According to PBEsol, titanium orthosilicate (TiSiO₄) (space group Pmmm, #47) (-3% biaxial strain parallel to (001), zero out-of-plane strain) has an average nearest-neighbor distance of 1.796 Å, a shortest bond length from Ti to its first coordination sphere of 1.851 Å and a distance from Ti to its farthest first-shell neighbor of 1.926 Å.
According to TPSS, MgBiSeS (space group R3m, #160) has a computed energy band gap of 0.00 eV.
According to HSE06, Sc₄CuAuAg₆ (space group I4mm, #107) has a DOS within ~0.4 eV of EF of 0.294 states/eV per atom.
According to PBEsol, Co2Ni2GeSi (space group P4mm) (on the lattice of Pt2Ni2GeSi) has a transverse elastic wave velocity in the polycrystal of 2.336 km s⁻¹ and a θD from the mean sound velocity of 331.6 K.
According to PBEsol, Hf₂ZrTiSi₄ (space group Pm, #6) (-1.5% axial strain in the [100] direction) has a volume per atom of 16.2 Å³ per atom.
According to optB86b-vdW, MgLa₂ (space group I4/mmm, #139) has a volume per atom of 32.1 Å³ per atom.
At the B3PW91 level, In₄Te₂SeS (space group R3m, #160) shows a computed lowest direct bandgap of 1.218 eV.
At the r2SCAN level, Ca₅Pt₄ (space group C2/m, #12) (biaxially strained by +2.25% in the (001) plane) shows a strain energy Es of 5.805 meV atom⁻¹ and a mean in-plane normal stress in the tension-positive convention of 1.771 GPa.
According to PBEsol, AuCu I (biaxially strained by -3% in the (100) plane) has a DOS within ~0.2 eV of EF of 0.268 states/eV per atom, a mean magnitude of the group velocity on the Fermi surface of 11.59 10⁵ m/s and a mean in-plane normal stress in the tension-positive convention of -2.122 GPa.
According to optPBE-vdW, NiAuPd3Ag (space group P-6m2) has a formation enthalpy of 0.12 eV/atom.
According to BEEF-vdW, Rb2SbSeCl5 (space group I4mm) has a volume per atom of 32.8 Å³ per atom.
According to PET-OMAD-S+D3(BJ) (machine-learned potential), C₆N₆O₃ (space group P2₁, #4) (at 2 gigapascals) has a volume per atom of 11.2 Å³ per atom.